La2InGaO6 in R3 by PW91 => calculated minimum direct band gap 3.841 eV
zirconium platinum germanide (ZrPtGe) in No. 216 by SCAN => bulk modulus B 171 GPa
As2HfLi5N in No. 123 by r2SCAN => ΔHf -0.87 eV/atom
Hf2ZrCN2 in I4mm by PBE (remark: doubtful: it includes the strain energy of another functional's geometry) => ΔHf -1.65 eV/atom
GeSi3 in No. 160 by HSEsol => calculated minimum direct band gap 1.772 eV
cobalt palladium silicide (CoPd2Si6) in No. 71, at 2.5 GPa by SevenNet-0 (machine-learned potential) => volume per atom 14.8 A^3/atom
PbI2 (lead(II) iodide), 2D sheet by PBE => EA 3.95 eV
Hg2AsCl in R3m by LDA => ΔHf -0.19 eV/atom
cadmium zinc telluride (CdZnTe2) in No. 115, under biaxial strain of +2.4% in the (110) plane by PBEsol => lowest zone-centre optic mode frequency (negative when imaginary) 42.36 1/cm
Cs2Pb2Br3Cl3 in R-3m, +2% biaxial strain in the (0001) plane by rev-vdW-DF2 => strain energy per atom 2.222 meV/atom, average in-plane normal stress (+ tensile, − compressive) 0.447 GPa
HfSSe3Ti in No. 156, +0.75% [11-20] uniaxial strain by PBE+D3(BJ) => avg. transverse strain εT -0.137 %
PbZrO3 (PZO) in No. 38 by HSE06@PBE => calculated minimum direct band gap 3.956 eV